First-principles data

RbGaP4O12 (No. 12) / r²SCAN shifted to the HSE06 gap / zero-frequency electronic refractive index 1.53 / high-frequency dielectric constant ε_∞ 2.34 / index of refraction at 589 nm 1.54 / long-wavelength birefringence 0.015 / optical anisotropy Δn (589 nm) 0.016 / Abbe number 82
thallium strontium neptunium fluoride (Tl2SrNpF8) (No. 47) / r²SCAN shifted to the HSE06 gap / zero-frequency electronic refractive index 1.66 / high-frequency dielectric constant ε_∞ 2.75 / index of refraction at 589 nm 1.68 / long-wavelength birefringence 0.016 / optical anisotropy Δn (589 nm) 0.018 / Abbe number 44